Computed values

MACE-MPA-0 (machine-learned potential) gives ordered Hf0.5Ti0.5N(10-10) surface in P-3m1, No. 164 (5.3 Å film) a surface energy of 1.59 J/m2.

MACE-MPA-0 (machine-learned potential) predicts that TiVO4(100) surface in P-42_1m, No. 113 (4.6 Å film) has a surface energy of 0.67 J/m2.

DFT-r2SCAN predicts that rock-salt PbSe(001) surface in Fm-3m, No. 225 (9.4 Å film) has a surface energy of 0.28 J/m2.

DFT (LDA) gives zinc-blende ZnS(110) surface in F-43m, No. 216 (7.6 Å film) (remark: doubtful: it includes the strain energy of another functional's geometry) a surface energy of 0.76 J/m2.

DFT-PBEsol gives the (110) surface of CsCl-type MgRh in Pm-3m (10.9 Å film) a surface energy of 1.75 J/m2.

DFT-PBE gives the (100) surface of Co3Pd in Imm2 (6.4 Å film) (remark: doubtful: it includes the strain energy of another functional's geometry) a surface energy of 2.30 J/m2.

MACE-MPA-0 (machine-learned potential) gives InGaNAs(11-20) surface in P3m1, No. 156 (7.6 Å film) a surface energy of 0.44 J/m2.

DFT-PBE gives Cd3ZnSe2Te2(11-20) surface in P3m1, No. 156 (4.4 Å film) a surface energy of 0.12 J/m2.

BLYP predicts that AuCuSn2(010) surface in Imm2, No. 44 (15.7 Å film) (remark: doubtful: it includes the strain energy of another functional's geometry) has a surface energy of 0.38 J/m2.

MACE-MPA-0 (machine-learned potential) gives the (001) surface of rock-salt LuBi in Fm-3m (6.1 Å film) a surface energy of 0.42 J/m2.

DFT-PBE predicts that NiAl3(010) surface in P2_1/m, No. 11 (7.2 Å film) (remark: doubtful: it includes the strain energy of another functional's geometry) has a surface energy of 1.29 J/m2.

DFT-PBEsol gives the (100) surface of FeB-type HfSi in Pnma (10.2 Å film) a surface energy of 2.71 J/m2.

DFT-PBE predicts that ordered Zr0.5Ti0.5O2(001) surface in P2/c, No. 13 (5.2 Å film) has a surface energy of 0.93 J/m2.

SCC-DFTB (tight binding) gives beta-tin Si(110) surface in I4_1/amd, No. 141 (16.9 Å film) a surface energy of 1.09 J/m2. Measurements on Si (Fd-3m) find a surface energy of 1.81 J/m² (single crystal, (110) face, double cantilever beam).

SevenNet-l3i5 (machine-learned potential) predicts that α-cristobalite SiO2(001) surface (12.4 Å film) has a surface energy of 1.90 J/m2. In experiments on SiO2 (phase not stated), the mean surface energy is 0.287 J/m².

DFT-PBE gives IrSbTe(100) surface in Pca2_1, No. 29 (12.8 Å film) (remark: doubtful: it includes the strain energy of another functional's geometry) a surface energy of 0.99 J/m2.